crystal  symmetry  functional  remark  result
Cs4Pb4I9Br3  Pm  r²SCAN  -  directionally averaged hole effective mass (harmonic mean) 1.306 m_0; energy of mixing ΔE_mix (reference states: CsPbBr3 and CsPbI3, both in space group Pnma) 8.090 meV per atom
Ga3Al2AsP3Sb  C2  PBEsol  doubtful  directionally averaged hole effective mass (harmonic mean) 0.221 m_0